At the LDA (VWN) level, CdCl2-type CoCl2 (R-3m) (-0.8% uniaxial strain along [11-20]) shows a magnetic moment of 1.0 μB per atom.